crystal; space group; system; method; remark; result
non-crystalline InGaZnO4; -; "Zn atom (neighbours O at 1.94, 1.96, 1.97 and 2.13 Å; nearest metal Zn at 2.87 Å; 2.11 Å from the defect) at an O vacancy (charge +2; the missing O was bonded to 1 In and 3 Zn; nearest metals Zn at 2.0 Å, Zn at 2.1 Å, In at 2.3 Å, Zn at 2.6 Å and In at 3.2 Å)"; LAK on r2SCAN geometries; "such values missed their lab check; a learned potential made the glass"; "quadrupole coupling C_Q of ⁶⁷Zn 23.4 MHz; field-gradient asymmetry η 0.82"
Si(nPr)(OMe)3 adsorbed on Ru(0001), with a quarter layer of O in hcp hollows (2×2); -; non-dissociative adsorption, θ = 0.57 nm⁻²; r2SCAN+rVV10; -; "net Bader charge on the adsorbate 0.08 e; work function change on adsorption -0.94 eV"
HfCp(NMe2)3 adsorbed on amorphous SiO2 with 4.1 F per nm²; -; non-dissociative adsorption, θ = 0.69 nm⁻²; rev-vdW-DF2//r2SCAN+rVV10; "not checked against measurements; one small patch, and a learned potential made the glass; the surface is metastable, as it has a lower form"; adsorption energy (negative if bound) -0.89 eV
P42/nmc tetragonal Hf0.5Zr0.5O2, Sc on 6.25% of cation sites, compensating O vacancies on 1.56% of O sites; -; coherent with the (001) plane of the polar phase at 0% biaxial strain, in its own most stable orientation, one SQS supercell (Hf15Zr15Sc2O63); PBEsol; the same calculation in r2SCAN+rVV10 missed its lab check; energy relative to the polar Pca21 film 39.7 meV per formula unit
N occupying the oxygen site in a-Ga2O3; -; site: O, original bonds: O–Ga 1.86 Å, O–Ga 1.86 Å, O–Ga 1.91 Å; r²SCAN; "a learned potential made the glass; not checked against measurements, and a related check on crystals missed; one site in one model"; "reaction energy of filling the O vacancy (negative if favourable) (from ½N2, charge 0 when empty and -1 when filled, Fermi level at the conduction band minimum) -1.12 eV; reaction energy of filling the O vacancy (negative if favourable) (from ½N2, charge +2 when empty and -1 when filled, Fermi level at the conduction band minimum) -3.40 eV"
monoclinic HfO2; -; interstitial iridium, charge +1, atom: Ir with 4 O at 2.05 to 2.06 Å and 2 Hf at 2.54 Å, part of the defect; HSE06 ΔSCF on r2SCAN geometries; "such values missed their lab check, which had only other elements; the frozen core may make Ir's shifts too large"; core-level Ir 4f binding-energy shift (relative to Ir on Hf's site at charge -1) -1.14 eV
reaction Al(N(CH3)2)Cl2* → Al(N(CH3)2)Cl* + Cl* on Al-terminated θ-CuAl2(001); -; -; RPBE//rev-vdW-DF2; this method puts whole depositions too far uphill; reaction energy (each species adsorbed separately) -0.12 eV
Al(N(CH3)2)(CH3)2 adsorbed on Mo(111); -; -; optB88-vdW//rev-vdW-DF2; the same calculation in rev-vdW-DF2 missed its lab check; "adsorption energy (negative if bound) -3.44 eV; formation energy (against Al(s), CH4(g), NH3(g) and H2(g)) -0.83 eV"
bare Cu(111) surface relative to amorphous Al2O3 with 7.2 OH nm⁻²; -; "initial uptake of HfCl4 after the inhibitor pyridine (100 Pa; a layer with a one-molecule gap in each cell wherever it stays), under 10 Pa of precursor"; transition-state theory on rev-vdW-DF2//r2SCAN+rVV10 (no better than guessing on published processes); "this method missed its lab check on sticking probabilities; first steps on ideal surfaces, not a film's selectivity; one patch of a glass that a learned potential made; the limits are for a further step that takes 1 s or no time; the slab has a lower form; this approach missed its lab check on selectivity; uptake on Al2O3 may be too high; uptake on Cu(111) is rough"; "lower limit of log10 of the uptake rate on Cu(111) over that on Al2O3 (150 °C) -8.8; lower limit of log10 of the uptake rate on Cu(111) over that on Al2O3 (250 °C) -10.2; lower limit of log10 of the uptake rate on Cu(111) over that on Al2O3 (350 °C) -11.1; upper limit of log10 of the uptake rate on Cu(111) over that on Al2O3 (150 °C) 0.0; upper limit of log10 of the uptake rate on Cu(111) over that on Al2O3 (250 °C) 0.0; upper limit of log10 of the uptake rate on Cu(111) over that on Al2O3 (350 °C) -0.1"
H-terminated Si(001)-(2×1) apart from the reaction site, with one C atom in the nearest equivalent top-layer site not bonded to the reaction site; -; reaction Cl* + H* → HCl(g) (recombinative desorption) at neighbouring atoms of two dimers in one row (Si-Cl and Si-H), 2.36 nm² supercell; rev-vdW-DF2//r2SCAN+rVV10; "r2SCAN+rVV10 missed its lab check on barriers; a lower path may exist"; "activation barrier 2.74 eV; reverse barrier (from the adsorbed products) -0.13 eV; overall barrier (largest rise from any state to a later one, desorption included) 3.07 eV"
MoO2(NH2)* dissociation to MoO2(NH)* and H* on the Mo/N termination of β-Mo2N(001); -; -; r2SCAN+rVV10//rev-vdW-DF2; the same calculation in rev-vdW-DF2 missed its lab check; activation barrier from the adsorbed reactant 1.37 eV
a-TiO2 with an OH site density of 4.1 sites/nm²; -; MoOF4 adsorbed, surface cell area 1.46 nm²; HSE06-D3(BJ)//r2SCAN+rVV10; "not checked against measurements; one patch of a glass that a learned potential made"; molecular adsorption energy (negative if bound) -1.38 eV
gas-phase reaction e + SiF2ClI → SiF2Cl + I⁺ + 2e; -; -; B2GP-PLYP-D3(BJ)//ωB97X-D3(BJ); not checked against measurements; thermochemical threshold energy at 0 K 13.53 eV
α-quartz GeO2; -; germanium vacancy neighboring interstitial hydrogen, charge -1, atom: O with 1 H at 1.02 Å and 1 Ge at 1.72 Å, 1.0 Å from the defect; r2SCAN ΔSCF; such values missed their lab check; "core-level O 1s binding-energy shift (relative to the perfect crystal) -1.39 eV; initial-state part of the O 1s shift (relative to the perfect crystal) -1.69 eV; final-state (screening) part of the O 1s shift (relative to the perfect crystal) 0.30 eV"
F interstitial solute at the Sigma 5 (310) symmetric tilt grain boundary with tilt axis [001] in CsCl-type IrAl; -; solute coverage of one atom per 0.85 nm²; r²SCAN; not checked against measurements; segregation energy from an interstitial site in bulk IrAl (negative if bound) (most stable site) -4.06 eV
the gas-phase reaction AlH2(dmap) → AlH(CH3N(CH2)CH2CH(CH3)O) + H2; -; dmap: 1-dimethylamino-2-propoxide; r2SCAN+rVV10//PBE0-D3(BJ); the same calculation in ωB97M-V missed its lab check on main-group barriers; activation enthalpy at 298 K (one step) 204.1 kJ/mol
Cl2 adsorbed on bare Ti(0001); -; coverage 0.84 per nm², reacted: split into 2 × Cl (on Ti), 1 Cl-Cl bond opened; r2SCAN+rVV10; "the slab's magnetism is unchecked; the slab's magnetism is probably much exaggerated; some Bader basins are ill defined"; net Bader charge on the adsorbate's original atoms -1.56 e
an adlayer of NiCp on Al/Ni-terminated NiAl(110); -; 1.64 nm² cell; rev-vdW-DF2; not checked against measurements; mean formation energy per adsorbate (4.3 per nm², against Ni(s), CH4(g) and H2(g)) 5.49 eV
P21/c monoclinic phase of Hf0.5Zr0.5O2 with N dopants at 3.12% of anion sites and charge-neutralizing O vacancies at 1.56% of sites; -; σ = 0, single SQS configuration, Hf16Zr16O61N2; r2SCAN+rVV10; not checked against measurements; mean optical permittivity 4.80
H2S adsorption on clean P4_2/mnm SnO2(110); -; coverage 0.78 per nm², reacted: split into SH (on Sn) and H (on O), 1 S-H bond opened; ωB97M-V//r2SCAN+rVV10; "not checked against measurements; depends on the slab's thickness"; reactive adsorption energy from the gas (negative if exothermic) -2.20 eV
a-In–Ga–Zn–O with cation ratio In:Ga:Zn = 3:1:2; -; "In atom (neighbours O at 2.06, 2.09, 2.17 and 2.20 Å; H at 1.94 and 1.97 Å; nearest metal Zn at 3.02 Å; 1.92 Å from the defect) at an O vacancy holding two H (charge 0; as two H on metals; the missing O was bonded to 4 In; nearest metals In at 1.9 Å, In at 2.2 Å, In at 2.4 Å, In at 2.4 Å and Ga at 3.4 Å)"; LAK ΔSCF on r2SCAN geometries; "not checked against measurements; a learned potential made the glass"; core-level In 3d binding-energy shift (relative to its element's mean in the defect-free film) -0.10 eV
gaseous HNMe2; -; name: dimethylamine; ωB97X-D3(BJ); -; "Hirshfeld charge on each CH3 group 0.05 e; Hirshfeld charge on the NH group -0.10 e"
zinc-blende SiGe; F-43m; vacancy of Si, an ordered alloy, charge +1, spin 1/2, about C3v symmetry, nucleus: Ge with 3 Si at 2.40 to 2.42 Å, 3.78 Å from the atom with the most spin, mean of 3 alike; PBEsol on HSE06 geometries; sensitive to the k-mesh; net spin on the atom (in its Voronoi cell) 0.038 electrons
gas-phase protolysis Ir(acac)(CO)2 + HCOOH → Ir(HCOO)(CO)2 + Hacac; -; Hacac: acetylacetone (enol), acac: acetylacetonate; ωB97M-V//ωB97X-D3(BJ); -; "Eckart tunneling factor at the highest transition state (100 °C) 1; Eckart tunneling factor at the highest transition state (200 °C) 1; Eckart tunneling factor at the highest transition state (300 °C) 1; Eckart tunneling factor at the highest transition state (400 °C) 1"